Computed values

Formula & System & Method & Remark & Basal-plane static dielectric constant at fixed strain & κ$_{33}$ (static, fixed strain) \\
\hline
wurtzite GaN alloyed with Nd at 33.3% of the cation sites & cell and ions relaxed to zero stress, single Ga$_{32}$Nd$_{16}$N$_{48}$ SQS cell & r2SCAN+rVV10 & not checked against measurements & 13.71 & 16.50 \\